compound  symmetry  system  observed  functional  remark  result
nickel disilicide (NiSi2)  Fm-3m  -  density 4.83 g/cm³  r²SCAN  -  mass per unit volume 4.89 g cm⁻³; cohesion energy 5.01 eV/atom; DOS at the Fermi level 0.268 per eV per atom
AcGeSn(013) surface  Imma  -  -  r²SCAN  perhaps lowered by a distortion  surface energy 0.49 J/m²
Rh3In5GaTe  Fmm2  (131) surface  -  r²SCAN  -  surface energy 0.96 J/m²
INa5O6  C2/m  -  -  the study of doping limits (r2SCAN, against HSE06's band edges)  -  p-type doping limit above the VBM 0.80 eV; n-type dopability limit below the conduction-band minimum (CBM) -0.27 eV
NNaPd2Zr3  Fd-3m  -  -  GGA-PBEsol  -  mass per unit volume 7.60 g cm⁻³; signed distance to the hull of all other phases (positive above) 235 meV atom⁻¹; DOS at the Fermi level 0.63 per eV per atom
C3Mg2N7Sc2Zr6  Cmmm  -  -  LDA  -  formation energy -1.63 eV/atom
bismuth sulfide (Bi2S3)  Fddd  -  Bi2S3 (orthorhombic, Pnma): band gap 1.25 eV  HSE06 with spin-orbit coupling  -  calculated band gap 0.94 eV
Cu14Li4Pt21(001) surface  C2/m  -  -  r²SCAN  -  surface energy 0.91 J/m²
HfPd2Zn  Fm-3m  -  -  r²SCAN  -  mass per unit volume 11.84 g cm⁻³; signed distance to the hull of all other phases (positive above) 21 meV atom⁻¹; cohesion energy 4.69 eV/atom; DOS at the Fermi level 0.49 per eV per atom
Cu5InSe8Si2  P1  -  -  r2SCANh  -  mass per unit volume 5.36 g cm⁻³; signed distance to the hull of all other phases (positive above) 40 meV atom⁻¹
N12RbSr6  I4/mmm  -  -  r2SCAN+rVV10  -  V/N 17.2 Å^3/atom
B7O12Sb  P-1  -  -  HSE  -  calculated band gap 6.08 eV
BiO4Pd(201) surface  Cmmm  -  -  r²SCAN  -  surface energy 0.92 J/m²
B2O7Zn4(100) surface  F4132  -  -  r²SCAN  -  surface energy 0.81 J/m²
SiTaZr2(100) surface  P42/n  -  -  r²SCAN  -  surface energy 1.95 J/m²
GePt3  Cmcm  -  -  r²SCAN  -  V/N 16.3 Å^3/atom